orthorhombic CoNi$_3$ in No. 25 by r2SCAN → ε$_1$ at 633 nm -17, imaginary part of the dielectric function at 633 nm 28
Ca4IrGa12 in Im-3m by r2SCAN → ε$_1$ at 633 nm -9.9, imaginary part of the dielectric function at 633 nm 17
cubic InRh$_2$Zr in No. 225 by r2SCAN → ε$_1$ at 633 nm 3.3, imaginary part of the dielectric function at 633 nm 14
ScIrAl in P-62m by r2SCAN → ε$_1$ at 633 nm 1.1, imaginary part of the dielectric function at 633 nm 20
Nb4SnC2N in P-6m2 by r2SCAN → ε$_1$ at 633 nm 2.3, imaginary part of the dielectric function at 633 nm 21
tetragonal H$_5$Li$_4$Rh in No. 139 by r2SCAN → ε$_1$ at 633 nm -1.5, imaginary part of the dielectric function at 633 nm 2.2
monoclinic CaGe$_2$RhY in No. 12 by r2SCAN → ε$_1$ at 633 nm 3.6, imaginary part of the dielectric function at 633 nm 16
rhombohedral Rh$_8$Y$_3$Zn in No. 160 by r2SCAN → ε$_1$ at 633 nm -12, imaginary part of the dielectric function at 633 nm 30